First-principles data

Nb₂WCN₂ [No. 156], neutral O interstitial defect, 24-atom cell / GGA-PBE / maximum host-atom displacement 0.681 angstrom